| compound | symmetry | system | theory | remark | valence band maximum below the vacuum level [eV] |
|---|---|---|---|---|---|
| (100) ordered LaP$_{0.8}$As$_{0.2}$ surface | #71 | 8.5 Å thick film | r2SCAN+SOC | - | 3.47 |
| In2Al2P3As | P3m1 | (11-20) surface, 10.1 Å film | HSE06 | - | 5.85 |
| (11$\bar{2}$0) B$_{2}$Ga$_{2}$InSb$_{5}$ surface | #160 | 4.1 Å thick film | PBEsol | - | 5.03 |
| (010) Cd$_{3}$MgSSe$_{3}$ surface | #8 | 10.6 Å thick film | PBEsol+D3(BJ) | - | 5.95 |
| arsenic(III) oxide | - | 2D sheet | LDA | - | 6.26 |
| Hf$_{2}$Pt$_{2}$S$_{3}$Se$_{5}$ | - | 2D sheet | r2SCAN | doubtful | 5.81 |
| CdHg3Te4 | R3m | (11-20) surface, 11.5 Å film | r2SCAN+D3(BJ)-ATM | - | 5.16 |
| (11$\bar{2}$0) Ga$_{3}$InP$_{3}$Sb surface | #156 | 4.0 Å thick film | r2SCAN | - | 5.68 |
| (010) ordered HgSe$_{0.6}$Te$_{0.4}$ surface | #44 | 11.1 Å thick film | LDA | - | 5.15 |
| (100) MgN$_{4}$WZn$_{2}$ surface | #121 | 9.4 Å thick film | N12 | - | 5.50 |
| (100) CdHg$_{2}$SSe$_{2}$ surface | #36 | 12.8 Å thick film | HISS | - | 6.47 |
| IrBiTe | P213 | (001) surface, 6.5 Å film | r2SCAN | - | 4.75 |
| Bi$_{2}$In$_{3}$SbTe$_{9}$ | #8 | 2D sheet, number of layers: 1 | HSE06+D3 | - | 5.57 |
| (100) Al$_{2}$AsGaSb$_{2}$ surface | #119 | 10.6 Å thick film | r2SCAN | - | 4.96 |
| Ti2Pt3Se10 | C2/m | sheet, 1 layer | HSE12 | - | 5.66 |
| Na5InO4 | Pmmn | (001) surface, 10.9 Å film | PBEsol+D3(BJ) | - | 4.20 |